| crystal | symmetry | system | functional | result |
|---|---|---|---|---|
| 2H-tantalum disulfide | - | 2D sheet, 1 layer | PBE+D3(BJ) | energy of cleavage 0.53 J/m^2 |
| Nb$_{5}$Te$_{4}$ | I4/m, #87 | (001)-oriented surface, 5.5 Å film | DFT (LDA) | density of states within about 0.2 eV of the Fermi energy 0.763 states/eV per atom |